ClFIY (R3m) / HSE06+D3(BJ) / bulk modulus 36 GPa
Ag2AsO8PSr2 (Amm2) / DFT-PBEsol / bulk modulus 89 GPa
Al4Ru3Zn (Pmmm) / PET-MAD-S 1.6 (machine-learned potential) / bulk modulus 174 GPa
Au2NiZn (Fm-3m) / DFT-HSE06 / bulk modulus 150 GPa
Al2BaPtZn (I4mm) / SevenNet-l3i5 (machine-learned potential) / bulk modulus 62 GPa
GeMo2Si3 (P4mm) / DFT-PBEsol / bulk modulus 208 GPa
C2Ge6Si7Sn (Imm2) / MACE-MPA-0 (machine-learned potential) / bulk modulus 69 GPa
HfIr2Ti (P4/mmm) / SevenNet-l3i5 (machine-learned potential) / bulk modulus 182 GPa